{"formula": "rock-salt InSe", "sg": "Fm-3m", "case": "Nb substituting for In, 1 in 16", "xc": "hybrid DFT (HSE06)", "D(E) averaged from about 0.4 eV below to about 0.4 eV above E_F [states/eV per atom]": 0.356}
{"formula": "BaP2Pt2", "sg": "I4/mmm", "case": "neutral phosphorus self-interstitial, cell size N_atoms = 25", "xc": "r²SCAN+SOC", "D(E) averaged from about 0.4 eV below to about 0.4 eV above E_F [states/eV per atom]": 0.325}
{"formula": "BaGaIrSr", "sg": "Cm", "xc": "optB86b-vdW", "D(E) averaged from about 0.4 eV below to about 0.4 eV above E_F [states/eV per atom]": 0.839}
{"formula": "Al4NiRu3", "sg": "I4/mmm", "case": "platinum atom occupying a nickel lattice site, 1-in-4 replacement", "xc": "DFT (r2SCAN)", "D(E) averaged from about 0.4 eV below to about 0.4 eV above E_F [states/eV per atom]": 0.410}
{"formula": "V4WZr", "sg": "F-43m", "case": "neutral vanadium on the zirconium site, cell size N_atoms = 24", "xc": "WC", "D(E) averaged from about 0.4 eV below to about 0.4 eV above E_F [states/eV per atom]": 1.242}
{"formula": "Ta3W2", "sg": "I4/mmm", "case": "rhenium atom occupying a tungsten lattice site, 1-in-10 replacement", "xc": "DFT (r2SCAN)", "D(E) averaged from about 0.4 eV below to about 0.4 eV above E_F [states/eV per atom]": 0.840}
{"formula": "SnTi3", "sg": "Pm-3m", "xc": "r²SCAN+SOC", "D(E) averaged from about 0.4 eV below to about 0.4 eV above E_F [states/eV per atom]": 1.343}
{"formula": "BaGa2Pt2", "sg": "I4/mmm", "case": "potassium atom occupying a barium lattice site, 1-in-5 replacement", "xc": "vdW-DF", "D(E) averaged from about 0.4 eV below to about 0.4 eV above E_F [states/eV per atom]": 0.498}